FrCuMnF6 (space group P-1) by r2SCAN+U -> energy above hull (E_hull) 0.0 meV per atom, crystallographic density Dx 5.28 g/cm3, formation energy E_f calculated with spin–orbit coupling (SOC) -2.592 eV atom⁻¹
VAu5 (space group Cmmm) by r2SCAN+SOC -> magnetic anisotropy energy density 0.0027 MJ/m³, magnetocrystalline anisotropy energy 0.0017 meV per magnetic atom
Hg2CdGeF6 (space group C2/m) by r2SCAN+rVV10 -> Vzz(Hg) 3.97 ×10²¹ V/m², quadrupole asymmetry parameter for mercury 0.29, absolute value of eQV_zz/h at the mercury nucleus 37.2 MHz, highest-frequency Hg NQR line 18.8 MHz
NbRuPtCu (space group Pmmm) by r²SCAN -> quadrupole asymmetry parameter for niobium 0.54
Sn3W(PO4)6 (space group R3), temp. 300 K by r²SCAN -> a-axis κph within one 100 nm crystallite 1.3 W m-1 K-1, intragrain lattice thermal conductivity along b for a grain size of 100 nm 1.3 W m-1 K-1, c-axis lattice thermal conductivity of a single 100 nm grain 1.1 W m-1 K-1
Fe3Ni6Ir (space group P21/m), 193Ir Mössbauer parameters by r²SCAN -> electric quadrupole splitting at the iridium nucleus -0.80 mm/s, Vzz(Ir) -5.00 ×10²¹ V/m², quadrupole asymmetry parameter for iridium 0.52
PbReO4Cl (space group Pmn21) by GW (G₀W₀@r2SCAN) -> calculated minimum vertical gap between the valence and conduction bands 5.83 eV, calculated band gap including spin-orbit coupling 5.37 eV, calculated min. direct gap (incl. SOC) 5.50 eV
Ba4Ag3Au (space group Pm), 197Au Mössbauer parameters by r²SCAN -> electric quadrupole splitting at the gold nucleus 1.45 mm/s, Vzz(Au) 13.3 ×10²¹ V/m², quadrupole asymmetry parameter for gold 0.43